barium yttrium sulfide BaY2S4 (space group Pnma, No. 62), (101) facet | r2SCAN | surface energy γ: 0.8 J/m^2